{"compound": "Sr₂YLuAg₂Se₆", "space_group": "Cm", "method": "optB88-vdW", "remark": "doubtful: it includes the strain energy of another functional's geometry", "energy of mixing ΔE_mix (reference states: SrYAgSe₃ and SrLuAgSe₃, both in space group C2/m) [meV atom⁻¹]": -0.060}